compound	space group	theory	remark	result
Ga2AlAsSb2	Imm2	r2SCAN-L	-	volume 26.9 Å³/atom
Y3Ir2Pd	P4/mmm	DFT (PBEsol)	doubtful	density of states within about 0.2 eV of the Fermi level 0.478 states/eV per atom